DFT results

LDA predicts that MoAsBr [R3m] (pressure: 2 GPa) (remark: without LO-TO splitting) has a highest optical phonon frequency at Γ of 316 cm⁻¹.